Mg2Ga6Sn (No. 44) by r2SCAN meta-GGA -> density of states at the Fermi level with spin-orbit coupling 0.32 per eV per atom
Rb2TlMgF5 (No. 71) by r2SCAN meta-GGA -> electron effective mass along the a axis 0.83 m_0, electron m* (∥ c) 0.94 m_0, effective mass of electrons along the crystallographic b axis 1.1 m_0
Mg2NiRhGe2 (Ibam) by r2SCAN meta-GGA -> average volume per atom 16.3 Å³/atom
MnSc2TiO6 (No. 14) by r2SCAN+U -> b-axis hole effective mass 15 m_0, valence-band hole effective mass at an angle of 12° to c 22 m_0
LaCeTh2N4 (P2/m) by r2SCAN meta-GGA -> Ce-site μ_spin magnitude (incl. SOC) 0.80 Bohr magnetons
La4NiIr3 (Pmm2) by r2SCAN meta-GGA -> g(EF) 0.44 per eV per atom
SiCCl3F3 (C2/m) by r2SCAN+rVV10 -> formation energy relative to the convex hull 336 meV/atom, atomisation energy per atom 3.98 eV atom⁻¹, mass density 2.10 g cm⁻³
CaLaMg2Ge2 (No. 164) by r2SCAN meta-GGA -> average volume per atom 23.8 Å³/atom